{"compound": "Cu", "space_group": "No. 225", "system": "freestanding 4.95-nm-thick (111)-oriented thin film, 24 atomic layers, 300 K, current along [10-1], by projection on atomic spheres", "method": "r2SCAN", "fraction of the ballistic conductance carried by surface states (more than 75% of their weight within 5 Å of the surface) [%]": 0.0}